{"compound": "a-GaZnO (Ga:Zn = 1:5)", "system": "O atom (neighbours Ga at 1.85 Å (which has 4 O), Zn at 1.91 Å (3 O), Zn at 1.99 Å (4 O); 3.46 Å from the defect) at an O vacancy holding one H (charge 0; as H on metal; the missing O was bonded to 4 Zn; nearest metals Zn at 1.9 Å, Zn at 1.9 Å, Zn at 2.2 Å, Zn at 2.7 Å and Zn at 2.9 Å)", "method": "LAK on r2SCAN geometries", "remark": "a learned potential made the glass; it may ionize in a larger cell; this form is never the stable one in HSE06", "net s spin on the atom (in its PAW sphere) [electrons]": 0.009, "net p spin on the atom (in its PAW sphere) [electrons]": 0.074}
{"compound": "a-GaZnO (Ga:Zn = 1:1)", "system": "Zn atom (bonded to 4 O; 2.59 Å from the defect) at an O vacancy holding two H (charge +2; as one H on metal and a hydroxyl; the missing O was bonded to 2 Ga and 1 Zn; nearest metals Zn at 1.7 Å, Ga at 1.8 Å, Ga at 3.0 Å, Ga at 3.1 Å and Ga at 3.6 Å)", "method": "r²SCAN", "remark": "not checked against measurements; a learned potential made the glass; includes a lasting rearrangement of the glass; without the cell's charged background, about 0.2 eV higher per unit of positive charge; with the core hole its sign may differ", "initial-state Zn 1s binding-energy shift (relative to its element's mean in the defect-free film) [eV]": -0.31, "initial-state Zn 1s binding-energy shift (relative to the same atom without the defect) [eV]": 0.20}
{"compound": "a single Zr adatom at an A step (with a square microfacet) of Rh(111)", "method": "PBEsol", "remark": "the same calculation in r2SCAN+rVV10 missed its lab check on barriers", "hopping barrier on the upper terrace [eV]": 0.295, "hopping barrier along the step's foot [eV]": 0.391, "barrier for descending the step by a hop, from its upper edge [eV]": 0.865, "Ehrlich-Schwoebel barrier by a hop (descent saddle less terrace saddle) [eV]": 0.905, "barrier for descending the step by exchange, from its upper edge [eV]": 0.410, "Ehrlich-Schwoebel barrier by exchange (descent saddle less terrace saddle) [eV]": 0.450}
{"compound": "a-InGaO (In:Ga = 1:2)", "system": "O atom (bonded to 3 Ga at 1.88 to 1.93 Å), non-defective cell, melt-quench realization 6", "method": "r²SCAN", "remark": "such values missed their lab check; a learned potential made the glass", "quadrupole coupling C_Q of ¹⁷O [MHz]": 6.17, "field-gradient asymmetry η": 0.62}
{"compound": "first transition state for H3PO4-assisted hydrolysis of the Si–O bond in SiH(GeH3)2-OH (SiGe cluster model) in aqueous solution", "system": "3 further explicit waters, etchant at 1 mol/L, associative path; at this point: Si-O forms and 2 H transfers", "method": "ωB97M-V/SMD//B3LYP-D4", "Si-O Wiberg bond order (bond to the leaving group)": 0.49, "intrinsic atomic orbital charge on the central Si [e]": 0.69, "intrinsic atomic orbital charge on the leaving O [e]": -0.75, "Si-O Wiberg bond order (forming bond)": 0.23}
{"compound": "a-InGaO (In:Ga = 1:5)", "system": "O atom (bonded to 3 Ga at 1.82 to 1.97 Å) (the higher in coupling of 2 such), non-defective cell, melt-quench realization 7", "method": "HSE06 on r2SCAN geometries", "remark": "such values missed their lab check; a learned potential made the glass", "quadrupole coupling C_Q of ¹⁷O [MHz]": 4.26}
{"compound": "hexagonal La2O3", "system": "vacancy on the O sublattice next to substitutional Sr on the La site (V_O–Sr_La), charge 0, spin 1/2, on the O site with 6 La at a mean 2.73 Å, about Cs symmetry, nucleus: La with 6 O at 2.30 to 2.72 Å, with the most spin", "method": "r2SCAN on HSE06 geometries", "net spin on the atom (in its Voronoi cell) [electrons]": 0.132}
{"compound": "bare β-Si3N4(0001)", "system": "C atom (bonded to H and 2 C, and to Si of the surface) of intact adsorbed RuCp2, coverage 0.67 per nm²", "method": "PBEsol ΔSCF on r2SCAN+rVV10 geometries", "remark": "its lab check passed, but had no case like this; the surface is metastable, as it has a lower form; partly dissociated, with a bond stretched by over 18%", "core-level C 1s binding energy (from the vacuum level of the adsorbate-free surface, calibrated to one measured line) [eV]": 289.73}